Calculated properties

Ir₂Lu₅ (space group C2/c, #15) was studied in r²SCAN, where its interband ε2 (3 eV) equals 13 and its interband ε2 (5 eV) equals 8.2.
Within r²SCAN, SnCr₄Nb (space group F4̄3m, #216) is found to have an interband ε2 (3 eV) of 24 and an interband ε2 (5 eV) of 12.